First-principles data

triclinic Li7Nb8O24 (space group P1, #1)
functional: r2SCAN meta-GGA
shear modulus: 65 GPa
Young's modulus: 162 GPa

orthorhombic Sr4AuZn3 (space group Pmm2, #25)
functional: r2SCAN meta-GGA
shear modulus: 11 GPa
Young's modulus: 28 GPa

rhombohedral Ti4Rh3 (space group R-3, #148)
functional: r2SCAN meta-GGA
shear modulus: 36 GPa
Young's modulus: 102 GPa

tetragonal La8Sn5Te (space group I-4, #82)
functional: r2SCAN meta-GGA
shear modulus: 26 GPa
Young's modulus: 66 GPa

cubic Pr3CdN (space group Pm-3m, #221)
functional: r2SCAN meta-GGA
shear modulus: 46 GPa
Young's modulus: 115 GPa

orthorhombic WMnB2 (space group Amm2, #38)
functional: r2SCAN meta-GGA
shear modulus: 199 GPa
Young's modulus: 482 GPa

Mn5Ni8Sn3 (space group R-3m)
functional: r2SCAN meta-GGA
shear modulus: 40 GPa
Young's modulus: 109 GPa

SrRhP (space group P21/c)
functional: r²SCAN+rVV10
shear modulus: 28 GPa
Young's modulus: 75 GPa

tetragonal LaZrRh (space group P4/nmm, #129)
functional: r²SCAN+D4
shear modulus: 21 GPa
Young's modulus: 60 GPa

hexagonal LuZnSn (space group P6_3mc, #186)
functional: r2SCAN meta-GGA
shear modulus: 40 GPa
Young's modulus: 101 GPa

tetragonal In2CS (space group I-42d, #122)
functional: r2SCAN meta-GGA
shear modulus: 40 GPa
Young's modulus: 103 GPa

cubic WPt12 (space group Im-3, #204)
functional: r2SCAN meta-GGA
shear modulus: 67 GPa
Young's modulus: 184 GPa

Mg2HgCdSe4 (space group I-42m)
functional: r²SCAN+rVV10
shear modulus: 15 GPa
Young's modulus: 41 GPa

orthorhombic Fe2SnS4 (space group Pnma, #62)
functional: r2SCAN meta-GGA
shear modulus: 26 GPa
Young's modulus: 69 GPa

Cu2FeSnTe4 (space group I-42m)
functional: r2SCAN meta-GGA
shear modulus: 22 GPa
Young's modulus: 57 GPa

orthorhombic Hf3GaC (space group Cmcm, #63)
functional: r2SCAN meta-GGA
shear modulus: 111 GPa
Young's modulus: 269 GPa

rhombohedral Ho2Tm2Co3 (space group R-3m, #166)
functional: r2SCAN meta-GGA
shear modulus: 42 GPa
Young's modulus: 104 GPa

L10 NiCu
functional: r2SCAN meta-GGA
shear modulus: 71 GPa
Young's modulus: 189 GPa
experiment: Cu0.5Ni0.5 (alloy, Fm-3m): Young's modulus = 200 GPa (film, homogeneous annealed foil, (111) texture, in-plane, microtensile test)

orthorhombic Y2PtSe (space group Cmcm, #63)
functional: r2SCAN meta-GGA
shear modulus: 35 GPa
Young's modulus: 93 GPa

Ni3Sn-type Ti3In
functional: r2SCAN meta-GGA
shear modulus: 49 GPa
Young's modulus: 130 GPa

orthorhombic BaY2ZnO5 (space group Pnma, #62)
functional: r²SCAN+rVV10
shear modulus: 70 GPa
Young's modulus: 181 GPa

monoclinic ZnBe2Te3 (space group Cc, #9)
functional: r2SCAN meta-GGA
shear modulus: 36 GPa
Young's modulus: 88 GPa

Mg3Ga2Se6 (space group R3)
functional: r²SCAN+U
shear modulus: 17 GPa
Young's modulus: 45 GPa

EuSnI4 (space group P2/c)
functional: r2SCAN meta-GGA
shear modulus: 6 GPa
Young's modulus: 17 GPa